Simulation summary

AlGa2Nb [I-4m2, tetragonal] by DFT-r2SCAN → phonon energy below which half of the resistivity at 77 K lies 17 meV
SnNb2 [I4/mmm, tetragonal] by DFT-r2SCAN → phonon energy below which half of the resistivity at 77 K lies 18 meV
Ni8Ge2B3 [Pmmn, orthorhombic] by DFT-PBEsol → phonon energy below which half of the resistivity at 77 K lies 15 meV
Ga5AgSc3 [P-62m, hexagonal] by DFT-r2SCAN → phonon energy below which half of the resistivity at 77 K lies 11 meV
AlHf2 [I4/mcm, tetragonal] by PBEsol + SOC → phonon energy below which half of the resistivity at 77 K lies 9.7 meV
Zr10Ga6N [P-31m] by DFT-r2SCAN → phonon energy below which half of the resistivity at 77 K lies 10 meV
ScNi2Ga [Fm-3m] by DFT-r2SCAN → phonon energy below which half of the resistivity at 77 K lies 9.9 meV
Al2Co2Si [P-3m1, trigonal] by DFT-r2SCAN → phonon energy below which half of the resistivity at 77 K lies 23 meV